DFT results

When MgAl2Si4C6 [P-3m1] (carriers: holes) is calculated with PBEsol, with the gap widened to HSE06's, the electronic dielectric constant with a scissor shift to the HSE06 band gap is 6.7 and the static dielectric constant ε$_{0}$ with a scissor correction to the HSE06 gap is 14.2.
We ran PBEsol, with the gap widened to HSE06's on InS [Pnnm] and found that its electronic dielectric constant with a scissor shift to the HSE06 band gap is 7.7 and its static dielectric constant ε$_{0}$ with a scissor correction to the HSE06 gap is 14.0.
We ran PBEsol, with the gap widened to HSE06's on MgBe$_{4}$Te$_{4}$S [P3m1] (carriers: holes) and found that its electronic dielectric constant with a scissor shift to the HSE06 band gap is 6.2 and its static dielectric constant ε$_{0}$ with a scissor correction to the HSE06 gap is 8.0.
We ran PBEsol, with the gap widened to HSE06's on Cu$_{2}$InGaO$_{4}$ [P$\bar{3}$m1] and found that its electronic dielectric constant with a scissor shift to the HSE06 band gap is 4.9 and its static dielectric constant ε$_{0}$ with a scissor correction to the HSE06 gap is 9.4.
When stishovite (SiO2) [P42/mnm] (carriers: electrons) is calculated with PBEsol, with the gap widened to HSE06's, the electronic dielectric constant with a scissor shift to the HSE06 band gap is 3.1 and the static dielectric constant ε$_{0}$ with a scissor correction to the HSE06 gap is 10.2.
When r-boron nitride [R3m] (carriers: holes) is calculated with PBEsol, with the gap widened to HSE06's, the electronic dielectric constant with a scissor shift to the HSE06 band gap is 3.7 and the static dielectric constant ε$_{0}$ with a scissor correction to the HSE06 gap is 5.0.
When BeAl$_{2}$C$_{2}$ [R3m] (carriers: electrons) is calculated with PBEsol, with the gap widened to HSE06's, the electronic dielectric constant with a scissor shift to the HSE06 band gap is 6.8 and the static dielectric constant ε$_{0}$ with a scissor correction to the HSE06 gap is 14.7.
We ran PBEsol, with the gap widened to HSE06's on HfSnO$_{3}$ [R$\bar{3}$] (carriers: holes) and found that its electronic dielectric constant with a scissor shift to the HSE06 band gap is 4.0 and its static dielectric constant ε$_{0}$ with a scissor correction to the HSE06 gap is 14.0.